First-principles data

When the recoil ejection of S from the surface of S/Cu(111) at a coverage of 4.6 atoms/nm² (T = 0 K, cell area A = 0.66 nm², outward recoil ⊥ surface, outermost S bound to 3 substrate Cu atoms) is calculated with r²SCAN molecular dynamics (remark: not checked against measurements), the estimated residual outward kinetic energy of S after escape, for a recoil energy of 4.938 eV is 0.10 eV and the estimated residual outward kinetic energy of S after escape, for a recoil energy of 6.653 eV is 1.96 eV.